First-principles data

We ran r²SCAN on trigonal Mn2Fe2Tc2O9 in P-3c1 and found that its incompressibility is 187 GPa.

We ran r²SCAN on the (10-12) facet of hexagonal Zr2Nb6Fe11 in P-6m2 and found that its surface energy per unit area is 2.6 J/m2.

When La3NiO4 in R-3m is calculated with r²SCAN, the volumetric mass density is 6.64 g/cm³, the energy relative to the most stable decomposition products is 56 meV/atom and the crystal binding energy relative to isolated atoms is 6.53 eV/atom.

When monoclinic Mn3Al2Si in C2/m is calculated with r²SCAN, the volumetric mass density is 5.17 g/cm³, the energy relative to the most stable decomposition products is 25 meV/atom, the crystal binding energy relative to isolated atoms is 3.90 eV/atom and the N(E_F) is 0.45 per eV per atom.

We ran r²SCAN+rVV10 on Ag3ZrNbS5 in P3 and found that its formation energy from the elements is -0.9 eV/atom.

We ran r²SCAN on cubic Y4Rh7Ge6 in Im-3m and found that its volumetric mass density is 8.60 g/cm³, its energy relative to the most stable decomposition products is -33 meV/atom, its crystal binding energy relative to isolated atoms is 5.58 eV/atom and its N(E_F) is 0.51 per eV per atom.

We ran r²SCAN+rVV10 on monoclinic NiGaTe2 in C2/m and found that its magnetic moment is 0.0 μB/atom.

When cubic CdGa6GeAs8 in F-43m is calculated with DFT-LDA, the formation energy from the elements is -0.2 eV/atom.

When GeSi2N4 in P-3m1 is calculated with r²SCAN, the volumetric mass density is 4.30 g/cm³ and the crystal binding energy relative to isolated atoms is 5.41 eV/atom.

We ran r²SCAN on the (210) facet of cubic Ti3NbFe8Sn4 in Pm-3m and found that its surface energy per unit area is 1.8 J/m2.

When rhombohedral Y2Ni2S5 in R32 is calculated with r²SCAN+rVV10, the volumetric mass density is 3.93 g/cm³, the energy relative to the most stable decomposition products is 117 meV/atom, the crystal binding energy relative to isolated atoms is 5.22 eV/atom and the N(E_F) is 0.11 per eV per atom.

When monoclinic LaYTiO5 in P21/c is calculated with r²SCAN, the cell volume per atom is 13 Å³ per atom.